We ran HSE06 on r²SCAN geometries on an H atom (neighbours In at 1.89 Å (which has 4 O), In at 1.98 Å (5 O); nearest O at 2.57 and 2.62 Å) at interstitial H (charge -1; as H on metal; nearest metals In at 1.9 Å, In at 2.0 Å, Ga at 3.2 Å, Ga at 3.3 Å and Ga at 3.4 Å) in InGaZnO4 in the amorphous phase (remark: such values missed their lab check, which had only other elements; a learned potential made the glass; usually not the lowest form at this charge; includes a lasting rearrangement of the glass) and found that its ²H quadrupole coupling C_Q (eQV_zz/h) is 0.062 MHz and its quadrupolar asymmetry parameter η_Q is 0.16.